Calculated properties

r²SCAN run on manganese copper tin germanide (Mn2CuSnGe) [Pmma, orthorhombic] finished: mean Bader charge (Mn) = 0.41 e, mean Bader charge (Cu) = -0.13 e, mean Bader charge (Sn) = -0.16 e, mean Bader charge (Ge) = -0.53 e
r²SCAN run on MgAg7In2Sn2 intermetallic [I4/mmm, tetragonal] finished: mean Bader charge (Mg) = 1.58 e, mean Bader charge (Ag) = -0.31 e, mean Bader charge (In) = 0.22 e, mean Bader charge (Sn) = 0.08 e
r2SCAN+U run on rubidium cerium chloride (Rb5Ce2Cl12) [C2/m, monoclinic] finished: mean Bader charge (Rb) = 0.88 e, mean Bader charge (Ce) = 2.23 e, mean Bader charge (Cl) = -0.74 e
r²SCAN run on Ba2SrPd2 [P4/mbm] finished: mean Bader charge (Ba) = 1.05 e, mean Bader charge (Sr) = 0.77 e, mean Bader charge (Pd) = -1.43 e
r²SCAN run on calcium yttrium fluoride (CaY2F8) [Cm, monoclinic] finished: mean Bader charge (Ca) = 1.73 e, mean Bader charge (Y) = 2.41 e, mean Bader charge (F) = -0.82 e
r²SCAN run on VIr2Al8 intermetallic [Immm, orthorhombic] finished: mean Bader charge (V) = -0.13 e, mean Bader charge (Ir) = -5.10 e, mean Bader charge (Al) = 1.29 e
r2SCAN+rVV10 run on TlDyP2Se6 [P21, monoclinic] finished: mean Bader charge (Tl) = 0.60 e, mean Bader charge (Dy) = 1.89 e, mean Bader charge (P) = 0.42 e, mean Bader charge (Se) = -0.55 e
r2SCAN+rVV10 run on lanthanum magnesium telluride (LaMgTe2) [Amm2, orthorhombic] finished: mean Bader charge (La) = 1.53 e, mean Bader charge (Mg) = 1.33 e, mean Bader charge (Te) = -1.43 e
r²SCAN run on MgCoSn intermetallic [P4/nmm, tetragonal] finished: mean Bader charge (Mg) = 1.56 e, mean Bader charge (Co) = -0.72 e, mean Bader charge (Sn) = -0.85 e
r²SCAN run on barium platinum silicide (Ba8Pt3Si43) [R32, rhombohedral] finished: mean Bader charge (Ba) = 1.31 e, mean Bader charge (Pt) = -1.83 e, mean Bader charge (Si) = -0.12 e
r2SCAN+U run on uranium tantalum oxide (U2Ta6O19) [Cmcm, orthorhombic] finished: mean Bader charge (U) = 2.67 e, mean Bader charge (Ta) = 3.07 e, mean Bader charge (O) = -1.25 e
r²SCAN run on BaNbTeO6 [P-31c, trigonal] finished: mean Bader charge (Ba) = 1.72 e, mean Bader charge (Nb) = 2.75 e, mean Bader charge (Te) = 2.95 e, mean Bader charge (O) = -1.24 e